Calculated properties

wurtzite AlN in P63mc, Y on Al's site next to interstitial N, charge 0, spin 1/2, about Cs symmetry, nucleus: N with 1 N at 1.34 Å, 2 Al at 1.79 to 1.91 Å and 1 Y at 2.29 Å, part of the defect and with the most spin, mean of 2 alike by HSE06 → ¹⁴N HFC principal value Aii (lowest in magnitude) -9.13 MHz, intermediate-magnitude principal value of the ¹⁴N hyperfine tensor -9.71 MHz, largest-magnitude principal component of the nitrogen-14 hyperfine interaction 54.1 MHz, core contribution to A_iso(¹⁴N) -20.4 MHz